{"compound": "α-cristobalite SiO2(101) slab with 4.9 Si-bound CH3 per nm² of surface", "system": "Xe atom (in FXe; bonded to F, and to C of the surface) of reacted XeF2 (split into CH3FXe (with CH3 from the slab, with no bond to the surface) and F (on Si)), surface concentration Γ = 0.61 nm⁻²", "method": "r2SCAN+rVV10", "remark": "other products may be lower", "Xe–F bond length [Å]": 2.17, "length of the Xe-C bond to the substrate [Å]": 2.22, "vertical offset Δz from the highest non-H atom of the pre-adsorption surface [Å]": 2.3}